Simulation summary

Crystal & Symmetry & Functional & Energy of formation [eV per atom] & lab value \\
\hline
Ag$_2$RaTl & Cmcm, orthorhombic & r2SCAN & -0.20 & - \\
Li4Si & I4/mmm & PBE & 0.02 & - \\
SrCu3Te3 & R3m & r2SCAN & -0.56 & - \\
K$_4$MgMoN$_4$ & I222, orthorhombic & PBEsol & -0.39 & - \\
ordered LiSn$_{0.5}$Si$_{0.5}$S$_2$ & Cm, monoclinic & PBEsol & -0.92 & - \\
Ti2O3(OH)2·2H2O & C2/m & r2SCAN+rVV10 & -1.96 & - \\
Cu$_5$PS$_8$W & P$\bar{4}$m2, tetragonal & r2SCAN & -0.45 & - \\
Y2ScIrCl3 & P21/m & PBEsol & -1.65 & - \\
In4GeSiS4 & P21/m & HSE06 & -0.50 & - \\
AsCaHZn & R$\bar{3}$m, rhombohedral & r2SCAN & -0.81 & - \\
antiperovskite Sc3AlC & Pm-3m & r2SCAN & -0.69 & - \\
CuAu-type BiNa & - & vdW-DF-cx & -0.32 & formation enthalpy -15.6 kcal/mol, or -0.338 eV/atom (298 K) \\
antiperovskite Fe$_4$N & - & r2SCAN & -0.06 & formation enthalpy -2.6 kcal/mol (298 K) \\
Y2Zn3Si & P3m1 & r2SCAN & -0.55 & - \\
BaIn$_2$Ni & Cmcm, orthorhombic & r2SCAN & -0.35 & - \\
LiCuS & Cmme & r2SCAN+D4 & -0.82 & - \\